DFT results

orthorhombic MoLuRa<sub>2</sub>O<sub>6</sub> [Immm] / r2SCAN+U / 5d orbital population per Lu atom (occupied states) 1.4 / occupied Lu 5d band centre relative to the VBM -4.28 eV / 4f orbital population per Lu atom (occupied states) 14 / occupied Lu 4f band centre relative to the VBM -3.40 eV / 4d orbital population per Mo atom (occupied states) 3.5 / occupied Mo 4d band centre relative to the VBM -4.87 eV